First-principles data

Task: estimate the SG4 result for RuV$_{5}$ (Cmmm).
Answer: electronic density of states near the Fermi level (within about 0.2 eV) 0.977 states/eV per atom

Task: estimate the HSE12s result for BaGePdZn$_{2}$ (Imm2) (pressure: 2 GPa).
Answer: electronic density of states near the Fermi level (within about 0.2 eV) 0.259 states/eV per atom

Q: What does r2SCAN give for C$_{2}$NTaTi$_{2}$ (P3m1)?
A: The electronic density of states near the Fermi level (within about 0.2 eV) is 0.323 states/eV per atom, the intraband plasma frequency ω$_{p}$ (isotropic average) is 5.401 eV, the ħω_p,ab is 5.874 eV, the c-axis Drude plasma frequency is 4.303 eV, the orientation-averaged ρλ product is 10.93 10⁻¹⁶ Ω m² and the basal-plane ρλ is 9.593 10⁻¹⁶ Ω m².

Task: estimate the HSE06 result for La3Zn2Ga (P4/mmm) (+1.5% biaxial strain in the (100) plane).
Answer: electronic density of states near the Fermi level (within about 0.2 eV) 0.873 states/eV per atom, energy relative to the unstrained structure 2.159 meV per atom and mean in-plane stress (negative in compression) 0.954 GPa

Task: estimate the r2SCAN result for CdSi$_{2}$SrZn (I$\bar{4}$m2).
Answer: electronic density of states near the Fermi level (within about 0.2 eV) 0.165 states/eV per atom, intraband plasma frequency ω$_{p}$ (isotropic average) 3.707 eV, ħω_p,ab 3.963 eV, c-axis Drude plasma frequency 3.133 eV, orientation-averaged ρλ product 31.85 10⁻¹⁶ Ω m² and basal-plane ρλ 28.53 10⁻¹⁶ Ω m²

Q: What does AM05 give for C$_{5}$NbW$_{4}$ (Amm2)?
A: The electronic density of states near the Fermi level (within about 0.2 eV) is 0.342 states/eV per atom.

Task: estimate the HSE06 result for Nb2C (P-3m1) (-2.4% uniaxial strain along [0001]).
Answer: electronic density of states near the Fermi level (within about 0.2 eV) 0.249 states/eV per atom, mean Fermi velocity ⟨v$_{F}$⟩ 4.099 10⁵ m/s, energy relative to the unstrained structure 9.684 meV per atom and tension-positive uniaxial stress -10.14 GPa

Q: What does TM give for Cu$_{2}$MgRh (P4/mmm)?
A: The electronic density of states near the Fermi level (within about 0.2 eV) is 0.545 states/eV per atom and the mean Fermi velocity ⟨v$_{F}$⟩ is 4.518 10⁵ m/s.